At the rev-vdW-DF2 level, Ga₂PN (P4/mmm, #123) (under biaxial strain of -2.4% in the (001) plane) shows a mean atomic volume of 13.1 Å³ per atom.
According to DFT-HSE06, Zn₂MgAs₂ (P-3m1, #164) (keeping the MgZn₂P₂ lattice) has a theoretical smallest direct gap of 1.915 eV.
According to PET-OMat-S (machine-learned potential), MgBe2As2 (P-3m1) has a minimum optical phonon frequency ω_min at the Γ point (imaginary modes negative) of 92.90 cm-1.
At the DFT-HSE06 level, Pb₅SnC₂ (I-4, #82) shows a theoretical Eg of 0.00 eV.
According to OFR2, MnCoIrSn (Pmmm) has a total magnetic moment per atom of 1.21 Bohr magnetons per atom.
At the MGGAC level, ordered BeS₀.₅Se₀.₅ (I-42d, #122) shows a mh* (harmonic average over directions) of 0.604 m_0.
At the r2SCAN+D3(BJ)-ATM level, GaAlNAs (P3m1) (at 3 GPa) shows a mean atomic volume of 15.9 Å³ per atom.
According to DFT-r2SCAN, K3RbPd2H4 (Amm2) has a total (electronic + ionic) dielectric constant of 9.0.
According to DFT-r2SCAN, ordered HfRhAs₀.₅P₀.₅ (P-4m2, #115) (remark: without LO-TO splitting) has a highest phonon wavenumber at q = 0 (without LO–TO splitting) of 270 cm-1.
According to BEEF-vdW, Sn2Sb3As3 (Fmm2) has a mean atomic volume of 28.5 Å³ per atom.
At the DFT-HSE06 level, NiFeHfSi₂ (I-4m2, #119) (-2.4% strain along the [001] axis, no transverse cell relaxation) shows a minimum optical phonon frequency ω_min at the Γ point (imaginary modes negative) of 142.2 cm-1.
According to DFT-r2SCAN, ordered Pb₂SnSTe₁.₅Se₀.₅ (C2, #5) has a formation energy per atom of -0.48 eV per atom.